Computed values

crystal	symmetry	measured	method	formation energy [eV/atom]
SrAl3B	P4/mmm	-	r2SCAN	-0.07
AlPO4	C2/m	AlPO4 (berlinite, P3121): formation enthalpy = -1692 kJ/mol, or -2.9227 eV/atom (298 K)	r2SCAN	-2.78
indium niobium sulfide In3NbS6	C2/m	-	r2SCAN+rVV10	-0.79
IrSb2O5	P21/c	-	r2SCAN+rVV10	-1.26
calcium zinc hafnium nitride CaZnHf2N4	P2/m	-	r2SCAN	-1.48
calcium iron arsenide CaFe8As25	Pm-3	-	r2SCAN	-0.11
EuPtTiTe5	Cmc21	-	r2SCAN	-0.84
SrV3NSe4	Cmc21	-	r2SCAN	-1.23
Ru3Pt3Ga intermetallic	R-3m	-	r2SCAN	-0.24
barium strontium copper sulfide BaSrCu2S3	C2/m	-	r2SCAN	-1.46
Sb2SiTe5	C2/c	-	r2SCAN+rVV10	-0.11
copper zinc oxide Cu6ZnO8	Fm-3m	-	r2SCAN	-0.80
HfO(C2O4)	Pnna	-	r2SCAN+rVV10	-2.11
YAg3PdO4	P4/nmm	-	r2SCAN	-1.02
Ca2Ge2O6(O2)	P-1	-	r2SCAN	-2.05
cobalt zinc germanide Co2ZnGe	Fm-3m	-	r2SCAN	-0.03
chromium tin fluoride CrSnF7	P21	-	r2SCAN+U+rVV10	-2.80
calcium iridium oxide CaIr2O5	P2/m	-	r2SCAN	-1.49
yttrium tantalum sulfide Y2TaS5	P-1	-	r2SCAN+rVV10	-1.92
lithium copper manganese oxide LiCu3Mn5O12	I212121	-	r2SCAN+U	-1.65
sodium chromium fluoride Na3CrF5	Cm	-	r2SCANh	-2.92
SrNi2C2	Pbam	-	r2SCAN	-0.05
BaLa3As3S	P4/nmm	-	r2SCAN	-1.98
Li4NbV2Mo5N12	P321	-	r2SCAN	-0.96
calcium tin sulfide Ca2SnS4	Cm	-	r2SCAN+rVV10	-1.43
Mg2In intermetallic	Cmmm	-	r2SCAN	-0.12
potassium zinc silicide K2ZnSi	Cmcm	-	r2SCAN	-0.10
copper ruthenium oxide Cu2RuO5	C2/c	-	r2SCAN	-0.83
tin oxide Sn3O5	P21/c	-	r2SCAN+rVV10	-1.82
hafnium tin oxide HfSn3O5	C2/m	-	r2SCAN+rVV10	-2.15
strontium copper zinc fluoride SrCuZnF7	P21	-	r2SCAN	-2.73
barium cobalt nitride BaCoN	Pnma	-	r2SCAN	-0.55